Simulation summary

HISS run on interstitial O near the interface of orthorhombic HfO2(100) on amorphous SiO2, 0.5 Å into the amorphous SiO2 from interface 1, bonded to 1 Hf + 1 O at charge +1, bonded to 1 Hf + 1 Si at charge -2 (remark: one site in one model; a metastable level in HSE06; the same calculation in HSE06 missed its lab check) finished: trap energy above the o-HfO₂ valence band maximum, +1/0 transition = 2.68 eV, trap energy above the o-HfO₂ valence band maximum, 0/-1 transition = 3.05 eV, trap energy above the o-HfO₂ valence band maximum, -1/-2 transition = 2.17 eV